crystal; system; theory; change in outward dipole moment per cell from the pre-reaction to the post-reaction surface (any gaseous product removed) [e Å]
Si(100)-(2×1):H (one H per dimer atom); reaction Si-H* + Ge(OEt)4 → Si-Ge(OEt)3* + EtOH (ligand exchange on a hydrogen-ended surface), 1.18 nm² surface cell; r2SCAN+rVV10; 0.11